Computed values

Calculations on Ru(hfac)2(CO) adsorbed on Ru(0001) (hfac: hexafluoroacetylacetonate) with rev-vdW-DF2 yield a largest C-C bond length inside the adsorbate of 1.53 Å and a longest C-F bond length in the adsorbate of 1.38 Å.

With rev-vdW-DF2, we obtain for the cyclo-CH(CH<sub>2</sub>CH<sub>3</sub>)CH<sub>2</sub>CH<sub>2</sub>CH<sub>2</sub>CH<sub>2</sub> adsorption structure on Ir(111) a largest C-C bond length inside the adsorbate of 1.54 Å and a C–H bond distance in the adsorbate of 1.15 Å.